Formula	System	Functional	Remark	¹⁷O quadrupolar coupling constant C_Q [MHz]
amorphous InGaZnO4 with a low mass density of 5.24 g cm⁻³	O atom (bonded to 2 In and 2 Zn at 1.98 to 2.19 Å), defect-free, quenched sample 2	r2SCAN with semicore states	such values missed their lab check; a learned potential made the glass	-2.08